Calculated properties

## NiWO4 (001) surface [P21/c], film 7.5 angstroms in thickness
PBEsol results
remark: doubtful: the cell's symmetry or starting geometry may have kept it from a lower structure
electron affinity: 5.67 eV

## MgHg2Te3 [Cmc21], (100) surface, 13.7 Å film
LDA results
electron affinity: 4.41 eV